Task: estimate the ωB97X-D3(BJ) result for the transition state of the gas-phase abstraction Cu(P(CH3)3)(acac) + CH3 → Cu(CH3C(O)CHC(CH2)O)(P(CH3)3) + CH4 (doublet path; acac: acetylacetonate).
Answer: magnitude of the imaginary vibrational frequency 1672 cm^-1, sum of Hirshfeld atomic charges Σq over the fragment from reactant 1 -0.01 e and net spin population on the first reactant fragment 0.46

Q: What does ωB97X-D3(BJ) give for the transition state of the gas-phase reaction Ru(cyclo[CHCHCHCHN])(EtCp) + SiH(OSiH3)3 → RuH(cyclo[CHCHCHCHN]) + Si(OSiH3)3(cyclo[C(CH2CH3)CHCHCHCH]) (singlet path, step 1 of 2; second reactant: a molecular model of a hydride; surface modeled: silica)?
A: The magnitude of the imaginary vibrational frequency is 127 cm^-1, the ruthenium–silicon interatomic distance for the additional bond joining the reactants is 3.05 angstrom, the Mayer bond order (MBO) of the additional Ru–Si bond linking the reactants is 0.18 and the sum of Hirshfeld atomic charges Σq over the fragment from reactant 1 is 0.14 e.